We ran PBEsol on C diffusion along the Σ11 (113)[1-10] symmetric tilt grain boundary in bcc Mo (remark: the same calculation in r2SCAN missed its lab check) and found that its Em(C_i) along [1-10] is 2.00 eV and its Em(C_i) along [33-2] is 4.38 eV. We ran RPBE on C diffusion along the coincidence interface of Cu(111) with Ti-terminated TiN(111) (matched at 4:3 surface cells, rotated by 30°, TiN strained by -2.4% and -2.4%) (remark: the same calculation in r2SCAN missed its lab check; an idealized interface) and found that its Em(C_i) along [-101] is 0.84 eV and its Em(C_i) along [1-21] is 0.84 eV. We ran PBEsol on C diffusion along the Σ19 (331)[1-10] symmetric tilt grain boundary in fcc Cu (remark: the same calculation in r2SCAN missed its lab check) and found that its Em(C_i) along [1-10] is 0.41 eV and its Em(C_i) along [11-6] is 1.59 eV. When C diffusion along the coincidence interface of W(001) with TiN(001) (surface cell ratio 8:9, misorientation 45°, ε1 = -0.2% and ε2 = -0.2% in TiN) is calculated with r²SCAN (remark: this method missed its lab check; an idealized interface), the Em(C_i) along [010] is 1.95 eV and the Em(C_i) along [-100] is 1.95 eV.